The Ti vacancy in barium hafnium titanium oxide Ba2HfTiO6 (#99) was studied in r2SCAN with HSE06 band edges (remark: further charges may be stable), where its double donor level (+1/+2) above Ev equals 0.30 eV, its double donor level (+1/+2) below Ec equals 3.75 eV, its donor level (0/+1) above Ev equals 0.92 eV, its donor level (0/+1) below Ec equals 3.14 eV, its transition level (−4/0) above Ev equals 1.30 eV and its transition level (−4/0) below Ec equals 2.75 eV.
O vacancy in GaAlO3 (R32) (site 9e at 0.71 0 0.5) was studied in HSE06, where its transition level (0/+2) above Ev equals 3.12 eV and its transition level (0/+2) below Ec equals 2.91 eV.
Within HSE06, H at an interstitial site in orthorhombic yttrium tungstate (remark: further charges may be stable) is found to have a transition level (−1/+1) above Ev of 4.48 eV and a transition level (−1/+1) below Ec of 1.68 eV.
Within PBE0, substitutional N on the O site in tetragonal rutile tin dioxide is found to have an acceptor level (−1/0) above Ev of 2.88 eV.